r2SCAN run on In-Ga-Zn oxide (amorphous, 1:3:2 metal atomic ratio), O atom (bonded to 1 In and 2 Ga; 3.07 Å from the defect) at interstitial H (charge +1; as a hydroxyl; nearest metals Ga at 2.4 Å, In at 2.7 Å, In at 2.7 Å, Ga at 3.0 Å and Zn at 3.3 Å) (remark: not checked against measurements; a learned potential made the glass; without the cell's charged background, about 0.2 eV higher per unit of positive charge; with the core hole its sign may differ) finished: O 1s XPS binding energy shift (initial-state approximation) referenced to the mean of all O sites in the defect-free film = 0.09 eV, O 1s binding energy shift in the initial-state approximation, relative to the same atom without the defect = 0.05 eV
LAK on r²SCAN geometries run on glassy InGaZnO4, Zn atom (bonded to 4 O; 2.74 Å from the defect) at an O vacancy holding one H (charge -1; as H on metal; the missing O was bonded to 2 In and 2 Zn; nearest metals In at 2.0 Å, Zn at 2.0 Å, In at 2.5 Å, Zn at 2.8 Å and Ga at 3.6 Å) (remark: such values missed their lab check; a learned potential made the glass; it may ionize in a larger cell; metals trap two of the electrons, and in HSE06 such forms are almost never as stable as charge +1) finished: ⁶⁷Zn quadrupole coupling C_Q (eQV_zz/h) = 26.7 MHz
HSE06 ΔSCF on r²SCAN+rVV10 geometries run on β-Si3N4(0001) surface with 6.0 NH2 and 6.0 NH groups per nm², N atom (in Cl4H2NSi2; bonded to 2 H and Si; donating an H bond to N) of the adsorbed product of the step N-Si(SiCl3)Cl2* + NH3 → N-Si(SiCl3)Cl(NH2)* + HCl (earlier: Si2Cl6 binds at N-H and loses Cl as HCl; SiCl3 = trichlorosilyl), 0.67 nm⁻² coverage (remark: not checked against measurements; the product may have lower forms) finished: ΔEB(N 1s) relative to N bound to 3 H in NH3(g) = -3.03 eV
r²SCAN molecular dynamics run on carborundum in P6_3mc, recoiling Si atom, 4H structure, one of the nonequivalent lattice sites, 4-fold coordinated by C, 192-atom simulation cell, T = 0 K, initial velocity along [0.71 0.07 -0.78 1] at 22° to a nearest-neighbor direction, aimed 0.7 Å wide of the C atom 1.8 Å ahead finished: maximum excursion d_max of the primary knock-on atom (PKA) following a recoil of 11.9 eV = 0.98 Å, maximum excursion d_max of the primary knock-on atom (PKA) following a recoil of 17.2 eV = 1.32 Å, maximum excursion d_max of the primary knock-on atom (PKA) following a recoil of 20.6 eV = 1.63 Å, maximum excursion d_max of the primary knock-on atom (PKA) following a recoil of 24.8 eV = 2.14 Å, maximum excursion d_max of the primary knock-on atom (PKA) following a recoil of 29.7 eV = 2.42 Å, maximum excursion d_max of the primary knock-on atom (PKA) following a recoil of 35.7 eV = 2.59 Å
r²SCAN-D4//ωB97X-D3(BJ) run on gas-phase dissociation HfH(NMe2) → HfH + NMe2 (remark: not checked against measurements; the spin-orbit correction may lower a closed shell slightly too much) finished: bond strength (BDE, 0 K) = 4.00 eV
HSE06 run on alpha-quartz silicon dioxide, Hf-on-Si substitution complexed with interstitial O, charge -1, spin 1/2, about C1 symmetry, nucleus: O with 1 Si at 1.79 Å, 1 Hf at 2.04 Å and 1 O at 2.05 Å, part of the defect and with the most spin finished: Fermi contact hyperfine coupling a_iso of ¹⁷O = -29.2 MHz, ¹⁷O anisotropic hfi parameter (A∥ − a)/2 = -95.3 MHz, ¹⁷O quadrupole coupling constant = -8.43 MHz, electric field gradient asymmetry parameter = 0.49, Voronoi atomic spin population ρ = 0.574 electrons, atomic s spin population ρs (PAW sphere) = 0.008 electrons
rev-vdW-DF2//r²SCAN+rVV10 run on acetic acid adsorbed on a free monolayer of WS2, 0.72 intact molecules per nm² (remark: not checked against measurements) finished: E_ads (negative for stable adsorption) = -0.28 eV
r²SCAN+rVV10 run on a-SiCN:H with 21 at.% H (modeled as Si46N32C26H28), one triplet O2 molecule, transition state at the bottleneck of one simulation cell, in a ring of 9 Si, 4 C and 5 N atoms, centered 1.37 Å from the nearest atom of the unperturbed glass, shortest contact O–H 1.74 Å (remark: the glass is a bond-switching model; the search can miss sites where the gas takes an electron or reacts; for the intact gas, which may also react with the glass; another electronic state may be lower) finished: largest harmonic wavenumber of the guest species with the host immobilized = 1430 cm-1, 2nd largest harmonic wavenumber of the guest species with the host immobilized = 330 cm-1, rigid-host harmonic frequency ω of guest mode 3 (in descending order of frequency) = 290 cm-1, harmonic vibrational frequency of the guest's 4th highest mode with the glass atoms frozen = 210 cm-1, harmonic vibrational frequency of the guest's 5th highest mode with the glass atoms frozen = 180 cm-1
HSE06 on r²SCAN+rVV10 geometries run on a parallel bilayer of MoSe2 in AbA BcB stacking, under a vertical pressure of 0.5 GPa, sites lettered from the bottom, anions in capitals (remark: not checked against measurements) finished: energy splitting of the two highest occupied bands at K = 59 meV, change in average atomic-site electrostatic potential from the bottom layer to the top layer = -51.6 mV
rev-vdW-DF2 run on the reaction SiCl3F* → SiCl2F* + Cl* on Si-terminated tetragonal WSi2(112) (remark: DFT didn't follow the whole path; the saddle is mainly another motion than the bond's breaking) finished: r(Si···Cl) of the scissile bond in the transition structure = 2.22 Å, TS imaginary mode frequency with a frozen slab (absolute value) = 40 cm-1, transition-state net Bader charge of the adsorbate = -0.54 e, change in forward activation energy on including zero-point energy = -0.03 eV
r²SCAN ΔSCF on r²SCAN+rVV10 geometries run on a-Al2O3 functionalized with OH at 7.2 groups/nm², F atom (bonded to C; one of 6 alike) of intact adsorbed hexafluoroacetylacetone (enol), 0.90 nm⁻² coverage (remark: its lab check passed, but had no case like this; one small patch, and a learned potential made the glass; the surface is metastable, as it has a lower form) finished: F 1s XPS binding energy referred to the vacuum level of the surface before adsorption and calibrated to a single measured peak = 693.67 eV
HSE06 run on hafnium dioxide in Pca2_1, interstitial Ti atom (remark: a lower state may be missing; less sure for a partly filled d or f shell; the host's gap may be too narrow; this method missed its lab check) finished: E(3+/4+) - E_VBM = 2.64 eV, E_CBM - E(3+/4+) = 3.43 eV, E(2+/3+) - E_VBM = 3.31 eV, E_CBM - E(2+/3+) = 2.76 eV, E(1+/2+) - E_VBM = 4.37 eV, E_CBM - E(1+/2+) = 1.71 eV
r²SCAN+rVV10 run on ZrO2 with an amorphous structure, one Ne atom, at the top of the barrier for crossing a ring of 4 Zr and 4 O at one periodic cell's bottleneck, centred 0.75 Å from the nearest atom of the undisturbed structure, closest gas–glass contact Ne–O 2.28 Å (remark: a learned potential made the glass; bonds of the glass change) finished: Bader atomic charge Q(Ne) = -0.06 e, maximum atomic displacement of the glass = 2.21 Å, distortion energy of the glass matrix = 1.66 eV
optB88-vdW//rev-vdW-DF2 run on NH2NH adsorbed on Ir(111) (remark: the same calculation in rev-vdW-DF2 missed its lab check) finished: reaction energy of formation from gaseous NH3 and gaseous H2 = 0.41 eV
B2GP-PLYP-D3(BJ)//ωB97X-D3(BJ) run on gas-phase dissociative ionization e⁻ + GeCl(NMe2)2 → GeCl(NMe2)⁺ + NMe2 + 2 e⁻ (remark: not checked against measurements) finished: 0 K thermochemical threshold energy = 9.36 eV
r2SCAN run on amorphous In-Ga oxide (In:Ga = 3:1), O atom (bonded to 4 In at 2.12 to 2.26 Å), defect-free, quenched sample 1 (remark: such values missed their lab check; a learned potential made the glass) finished: ¹⁷O quadrupole coupling C_Q (eQV_zz/h) = 0.91 MHz, quadrupolar asymmetry parameter ηQ = 0.54
HSE06 on r²SCAN geometries run on indium(III) arsenide in F-43m, Ca on In's site at the coherent twin boundary on (111), ortho-twin, in the -1 charge state (remark: not checked against measurements) finished: dopant segregation energy at the site closest to the fault plane, taken from the side of the polar fault with the lower dopant energy, negative values meaning segregation is favored = -0.041 eV
CCSD(T)//ωB97X-D3(BJ) run on gas-phase dissociative electron attachment e⁻ + InMe2(GeH3) → InMe(GeH3)⁻ + CH3 (remark: not checked against measurements) finished: 0 K thermochemical threshold energy = 0.84 eV
rev-vdW-DF2 run on MoHF5 on the (110) surface of molybdenum (remark: this method missed its lab check; some starts fell apart, so it may be short-lived) finished: formation energy E_f with respect to solid molybdenum and gaseous HF and H2 = -4.49 eV
HISS run on interstitial H in amorphous In-Zn-O with an In/Zn atomic ratio of 1/5 (remark: a learned potential made the glass; not checked against measurements; in r2SCAN it would probably ionise first at some sites; a larger cell would probably lower r2SCAN's barrier at some sites) finished: standard deviation among sites of the lowest barrier to a single H jump between cations, q = -1 = 0.42 eV
r2SCAN run on In-Ga-Zn oxide (amorphous, 2:2:1 metal atomic ratio), O atom (bonded to 1 In and 2 Ga at 1.88 to 2.19 Å), quenched, defect-free, sample ID 6 (remark: such values missed their lab check; a learned potential made the glass) finished: ¹⁷O quadrupole coupling C_Q (eQV_zz/h) = 3.54 MHz, quadrupolar asymmetry parameter ηQ = 0.22
rev-vdW-DF2//r²SCAN+rVV10 run on InMe3 adsorbed on bare rutile TiO2(110), coverage 0.87 per nm², reacted: split into InC2H6 (on O) and CH3 (on O), 1 In-C bond opened (remark: not checked against measurements; electrons probably enter the slab's conduction band, so it's sensitive to the cell and method; depends on the slab's thickness; other products may be lower) finished: ΔE_ads, reactive, from the gas phase (exothermic < 0) = -1.45 eV
PBEsol at r²SCAN's lattice run on β-gallia in C2/m, Si-on-Ga substitution complexed with an interstitial H atom, C1-symmetric defect at the 4-fold Ga site, q = 0 finished: d(Si–H) at the defect = 1.576 Å
ωB97M-V//r²SCAN+rVV10 run on H-covered AlN(000-1), reaction Mg(C5H5)2(g) + H* → MgC5H5* + C5H6(g) (exchange with a surface group; the molecule's C atom bonds to the surface group's H atom, and the rest of the molecule stays on the surface) at a surface N atom, H on three top atoms in four, 1.00 nm² cell (remark: not checked against measurements; crowded by its periodic images) finished: forward barrier from an intermediate state = 1.64 eV, transition state energy with respect to the isolated reactants = 0.56 eV, Eb,rev from an intermediate state = 0.59 eV
PBEsol on r²SCAN geometries run on zinc(II) oxide in P6_3mc, Co on Zn's site at the inversion domain boundary of the type IDB* on (10-10), defect charge of 0 (remark: not checked against measurements) finished: ΔE_seg (site adjacent to the fault plane, nearest position, negative = segregation favored) = -0.021 eV
HISS run on Si dangling bond (backed by two O and one Si) with P in place of the Si near the interface of SiO2 on Si0.75Ge0.25(110) strained to Si, 1.4 Å into the a-SiO2 from interface 1 (remark: one site in one model; shallow levels aren't counted) finished: charge state stable throughout the band gap of Si0.75Ge0.25 = 0.00 e
RPBE//r²SCAN+rVV10 run on otherwise H-covered Si(001)-2×1, reaction SiH3Cl(g) → SiH3* + Cl* (dissociative adsorption) at neighbouring atoms of two dimers in one row (bare Si and bare Si), 2.36 nm² cell (remark: not checked against measurements) finished: precursor-state adsorption energy before reaction (negative = bound) = 0.23 eV, energy change on going from the separated reactants to the product = -2.03 eV
LDA on r²SCAN+rVV10 geometries run on Y_Hf + V_O complex at the (010)-plane 180° domain wall in Pca2₁ orthorhombic HfO2, Pbca-type wall reversing the tetragonal pattern but keeping polar-layer registry, q = +1 complex involving a 3-coordinate O site, at (0, 0, 0) and (-0.25, -0.25, 0.25) in the paraelectric parent cell, one per 53 Å² of wall, switching path with O going through the cation plane (remark: not checked against measurements) finished: activation energy for motion of an equal area of pristine domain wall = 0.840 eV
rev-vdW-DF2 run on V on Se (substitutional) in a freestanding 2H-WSe2 monolayer finished: most stable charge state for EF at midgap = 0.00 e
PBE0-D3(BJ) on r²SCAN+rVV10 geometries run on hydrogenated amorphous silicon carbide (SiC:H) with 42% H (modelled as Si40C44H60), reaction Si-H + H2O → Si-OH + H2 of one molecule with one Si-H bond, at the bond with the lowest transition state found (remark: barely checked against measurements; the glass is a bond-switching model; probably about 0.2 eV too low, to judge by coupled cluster on molecules) finished: Ea (from the molecule's lowest state next to the bond) = 1.50 eV
r²SCAN-D4/SMD//B3LYP-D4 run on acid hydrolysis of the Si–N bond of SiF2-NH in the SiF2NH(SiH2NH)2 ring (silicon nitride cluster model) with H3O⁺ in aqueous solution, 3 additional explicit water molecules, 1 M etchant, associative mechanism (remark: this method missed its lab check; the change with temperature is unreliable; ωB97M-V's Si-N barriers are far below those from measured etch rates) finished: log10 of the per-bond transition state theory rate in s⁻¹ at 80 °C in 1 M etchant = 1.7, log10 of the per-bond transition state theory rate in s⁻¹ at 160 °C in 1 M etchant = 2.0
rev-vdW-DF2 run on the reaction Al(C2H5)3Cl* → Al(C2H5)3* + Cl* on Al-terminated Al3Ta(110) (remark: this method missed its lab check; the barrier may be too low, as DFT didn't follow the whole path) finished: activation barrier relative to the adsorbed reactant = 0.48 eV